According to ωB97M-V//r²SCAN+rVV10, Hf(NEtMe)4 adsorbed on β-Si3N4(0001) with 6.0 NH2 and 6.0 NH per nm² (0.67 intact molecules per nm²) (remark: not checked against measurements) has an Ead (negative values indicate attraction to the surface) of -0.98 eV.